When Pd2Al3 (space group P-3m1) (D513 structure, in tension along [0001], other stresses relaxed) is calculated with DFT-r2SCAN, the distance between the Pd-Al neighbours that the load stretches most (at 12.5% tensile strain) is 3.087 Å, the distance between the Pd-Al neighbours that the load stretches most (at 15% tensile strain) is 3.193 Å, the distance between the Pd-Al neighbours that the load stretches most (at 17.5% tensile strain) is 3.302 Å, the distance between the Pd-Al neighbours that the load stretches most (at 20% tensile strain) is 3.416 Å and the distance between the Pd-Al neighbours that the load stretches most (at 22.5% tensile strain) is 3.550 Å.